Computed values

- AgSbTeO6 in P-31c: DFT-r2SCAN energy spacing of the two uppermost valence bands 0.00 eV
- LaCdB5O10 in P21/c: DFT-r2SCAN energy spacing of the two uppermost valence bands 0.00 eV
- C14H14N2O4Zn in P-1: r2SCAN+rVV10 energy spacing of the two uppermost valence bands 0.00 eV
- Ba2SrTeO6 in Fm-3m, no. 225: DFT-r2SCAN energy spacing of the two uppermost valence bands 0.00 eV
- MgSnF4 in P-1: DFT-r2SCAN energy spacing of the two uppermost valence bands 1.24 eV
- NdPmO2Se in P3m1, no. 156: DFT-r2SCAN energy spacing of the two uppermost valence bands 0.00 eV
- Ag3InGa2Se6 in I-4, no. 82: r2SCAN+rVV10 energy spacing of the two uppermost valence bands 0.05 eV
- AgIn(SeO4)2 in C2/m, no. 12: DFT-r2SCAN energy spacing of the two uppermost valence bands 0.23 eV
- LiBi3O4Br2 in Amm2, no. 38: DFT-r2SCAN energy spacing of the two uppermost valence bands 0.24 eV
- RbScO2 in P63/mmc: DFT-r2SCAN energy spacing of the two uppermost valence bands 0.00 eV
- Sc3TeCl7 in P3m1, no. 156: r2SCAN+rVV10 energy spacing of the two uppermost valence bands 0.00 eV
- ZnAl2Te3Se in P1: r2SCAN+rVV10 energy spacing of the two uppermost valence bands 0.01 eV